DFT results

Within r2SCAN, PbSi2N4 (P21/m, monoclinic) is found to have an effective mass of electrons of 0.43 mₑ. HgZnSeTe (R3m, rhombohedral) was studied in PBEsol, where its polycrystalline shear modulus in the Voigt-Reuss-Hill approximation equals 16.97 GPa, its aggregate Young's modulus Y (VRH) equals 45.58 GPa, its elastic constant C11 equals 70.80 GPa, its elastic constant C12 equals 34.46 GPa, its elastic constant C13 equals 34.65 GPa and its elastic constant C33 equals 88.74 GPa.